Computed values

the reaction CH2NH* → CH2* + NH* on Al-terminated RuAl(100) by optB88-vdW//rev-vdW-DF2 (remark: not checked against measurements) => energy change of the surface reaction, each species adsorbed on its own 0.10 eV
bare (110) face of molybdenum, reaction Mo(NtBu)2(NMe2)2 → Mo(NtBu)2(NMe2)* + NMe2* (Mo(NtBu)2(NMe2)2 = bis(tert-butylimido)bis(dimethylamido)molybdenum) at a full inhibitor layer of pyridine (bound by pyridine → C5H4N* + ½ H2; 4.6 per nm²), less one molecule per cell,, supercell area of 1.54 nm² by optB88-vdW//r2SCAN+rVV10 (remark: not checked against measurements) => final-state energy with products adsorbed, relative to reactants at infinite separation -0.24 eV
bare (110) face of tungsten, reaction MoCp2H2 → MoC10H10* + H* + H* (in which further bonds part too; MoCp2H2 = bis(cyclopentadienyl)dihydridomolybdenum), supercell area of 1.13 nm² by RPBE//r2SCAN+rVV10 (remark: not checked against measurements; other bonds change too; the path is probably at a poor site) => final-state energy with products adsorbed, relative to reactants at infinite separation -1.79 eV
reaction Co(tmeda)(C2H5)Cl* → Co(tmeda)(C2H4)Cl* + H* on Al/Co-terminated CoAl(110), tmeda: tetramethylethylenediamine by r2SCAN+rVV10//rev-vdW-DF2 (remark: this method puts whole depositions too far uphill; the energy of spin polarization is rev-vdW-DF2's; the program warned about an electronic state; a pose with a barely broken bond is lower; the slab's lower magnetic state isn't used) => energy change of the surface reaction, each species adsorbed on its own -1.06 eV